BaCaAuGa (R3m); r2SCAN; DOS within ~0.2 eV of EF 0.624 states/eV per atom; Drude plasma energy ħω_p averaged over directions 3.070 eV; intraband plasma frequency ωp (E ∥ ab) 3.233 eV; Drude plasma frequency for light polarized along c 2.716 eV; product of resistivity and electron mean free path, averaged over directions 27.04 10⁻¹⁶ Ω m²; ρλ perpendicular to the c-axis 24.45 10⁻¹⁶ Ω m²
tantalum disilicide (Cmcm); LDA+SOC; DOS within ~0.2 eV of EF 0.414 states/eV per atom
rutile-type iridium(IV) oxide, +2% uniaxial strain along [100]; vdW-DF-cx; DOS within ~0.2 eV of EF 0.487 states/eV per atom; strain-induced change in total energy 0.936 meV/atom; uniaxial stress (tension positive) 1.429 GPa
Ga2AsBi (R3m); PBEsol+D3(BJ); DOS within ~0.2 eV of EF 0.114 states/eV per atom
Ti6CuSn2 (P-62m); r2SCAN+SOC; DOS within ~0.2 eV of EF 0.985 states/eV per atom
Ir2CuZn (P4mm); optB88-vdW; DOS within ~0.2 eV of EF 0.742 states/eV per atom; mean Fermi velocity ⟨vF⟩ 3.461 10⁵ m/s
La2Cu3Si (Pmm2); N12; DOS within ~0.2 eV of EF 0.676 states/eV per atom
ordered Mo0.75W0.25N (P-6m2), +0.8% uniaxial strain along [11-20]; HSE06; DOS within ~0.2 eV of EF 0.376 states/eV per atom; strain-induced change in total energy 1.126 meV/atom; uniaxial stress (tension positive) 4.481 GPa
Hf2PtPd (P4/mmm); optB88-vdW; DOS within ~0.2 eV of EF 0.884 states/eV per atom; mean Fermi velocity ⟨vF⟩ 5.418 10⁵ m/s
In3BAs3Sb (Pmm2); r2SCAN+D4; DOS within ~0.2 eV of EF 0.052 states/eV per atom
Zr3TiN (Pm-3m); HSE06; DOS within ~0.2 eV of EF 0.776 states/eV per atom; GH 88.68 GPa; Hill Young's modulus EH 222.0 GPa; C11 252.2 GPa; C12 97.59 GPa; C44 97.19 GPa
PdGaSn (F-43m); PBEsol; DOS within ~0.2 eV of EF 0.348 states/eV per atom; mean Fermi velocity ⟨vF⟩ 10.39 10⁵ m/s; GH 23.78 GPa; Hill Young's modulus EH 66.00 GPa; C11 124.7 GPa; C12 84.37 GPa
PdMgSn (F-43m); HSE03; DOS within ~0.2 eV of EF 0.385 states/eV per atom; mean Fermi velocity ⟨vF⟩ 11.13 10⁵ m/s; GH 28.33 GPa; Hill Young's modulus EH 76.30 GPa; C11 120.8 GPa; C12 63.97 GPa
Au2AgPdIn2 (P-4m2); optB88-vdW; DOS within ~0.2 eV of EF 0.390 states/eV per atom
CuGePSe (R3m); HSE06; DOS within ~0.2 eV of EF 0.032 states/eV per atom
ZrMoSe3Te (P3m1); TPSS; DOS within ~0.2 eV of EF 0.403 states/eV per atom
Ti3Ru (Fm-3m); LDA; DOS within ~0.2 eV of EF 1.695 states/eV per atom; mean Fermi velocity ⟨vF⟩ 3.249 10⁵ m/s
La6Tl3In (Pmm2); r2SCAN (remark: doubtful); DOS within ~0.2 eV of EF 0.860 states/eV per atom
GaGeBi (R-3m); HSE06; DOS within ~0.2 eV of EF 0.094 states/eV per atom
Sr2MnO3 (Immm); optPBE-vdW; DOS within ~0.2 eV of EF 0.166 states/eV per atom; DOS spin polarization near EF -18.45 %; highest spin moment of any atom 3.212 μ_B
NiPSe (P3m1), on the lattice of NiPTe; HSE06; DOS within ~0.2 eV of EF 0.226 states/eV per atom; mean Fermi velocity ⟨vF⟩ 8.328 10⁵ m/s
Zn3Cu (P6_3/mmc); r2SCAN; DOS within ~0.2 eV of EF 0.238 states/eV per atom
Nb3CrRu4 (Im-3m); AM05; DOS within ~0.2 eV of EF 0.877 states/eV per atom; DOS spin polarization near EF 32.71 %; highest spin moment of any atom 2.827 μ_B
A15 V3Sn (Pm-3n), -1% uniaxial strain along [110]; r2SCAN+rVV10; DOS within ~0.2 eV of EF 1.403 states/eV per atom; strain-induced change in total energy 0.402 meV/atom; uniaxial stress (tension positive) -0.568 GPa
BaRhGa (P4/nmm); PBEsol; DOS within ~0.2 eV of EF 0.385 states/eV per atom; GH 17.36 GPa; Hill Young's modulus EH 43.21 GPa; C11 91.81 GPa; C12 35.05 GPa; C13 13.82 GPa
WTi2S5Te (P3m1), on the lattice of WMo2S5Te; rVV10+SOC; DOS within ~0.2 eV of EF 0.558 states/eV per atom; highest spin moment of any atom 0.384 μ_B; maximum on-site orbital magnetic moment (absolute value) 0.038 μ_B
CaYS2 (P4/mmm); TM; DOS within ~0.2 eV of EF 0.272 states/eV per atom; mean Fermi velocity ⟨vF⟩ 8.230 10⁵ m/s
CdPd5As (P4/mmm); LDA; DOS within ~0.2 eV of EF 0.380 states/eV per atom
Ca2PdNiZn (Imm2), at 10 GPa; r2SCAN; DOS within ~0.2 eV of EF 0.431 states/eV per atom
platinum digermanide (Pnnm); HSE12; DOS within ~0.2 eV of EF 0.242 states/eV per atom
discandium carbide (P6_3mc); BEEF-vdW; DOS within ~0.2 eV of EF 0.840 states/eV per atom
titanium(III) nitride (P6_3/mmc); MS-B86bl; DOS within ~0.2 eV of EF 0.494 states/eV per atom; mean Fermi velocity ⟨vF⟩ 4.844 10⁵ m/s; total energy with respect to the NaCl-type structure 135.4 meV/atom